Calculated properties

When Hf₅AlPb₂ (I4/mcm) is calculated with PET-MAD-S 1.6 (machine-learned potential), the minimum optical phonon frequency ω_min at the Γ point (imaginary modes negative) is 44.31 1/cm.
When a neutral missing Pt atom in platinum(II) sulfide (PtS) (P4₂/mmc) (Pt-rich chemical potentials, 32 atoms per supercell, biaxial ε_∥ = +1.5% in (001)) is calculated with WC (remark: doubtful: it includes the strain energy of another functional's geometry), the formation energy is 2.18 eV.
We ran r2SCAN on Nb₂V₃Al (R-3m) and found that its formation energy from the elements is -0.16 eV atom⁻¹.
We ran PET-OMat-S+D3(BJ) (machine-learned potential) on a Sb atom occupying a S lattice site in InHS (P-1) (1 of 8 replaced) and found that its energy of substitution is 2.12 eV.
When the (110) facet of TiTa₄Mo₅ (P4/mmm) (slab thickness = 4.5 Å) is calculated with PBEsol, the electron work function is 4.62 eV.
When a neutral C interstitial in Zr2FeSi2 (C2/m) (30-atom cell) is calculated with r2SCAN, the maximum displacement of a host atom from its unrelaxed position is 0.228 Å.
When CdGa₂Se₂Te₂ (P1) is calculated with HSE12s, the computed largest spacing between adjacent energy levels near the Fermi level is 2.081 eV and the computed occupied-unoccupied gap is 2.081 eV.
When a neutral Ge antisite on the Zn site (site 1 of 2) in Zn₃GeSb₄ (I-42m) (relative to the pure elements, supercell of 32 atoms) is calculated with LDA (remark: doubtful: it includes the strain energy of another functional's geometry), the formation energy is -0.42 eV.